compound & space group & case & functional & remark & defect formation energy relative to the lowest-energy Re site at the Co-rich limit where a native defect becomes spontaneous [eV] & defect formation energy relative to the lowest-energy Re site at the Si-rich limit where a native defect becomes spontaneous [eV] & E$_f$ − E$_f$,min for Re sites at mid-range chemical potentials [eV] \\
\hline
CoSi & P213 & Re on Si's site & PBEsol & not checked against measurements & 0.00 & 3.26 & 1.23 \\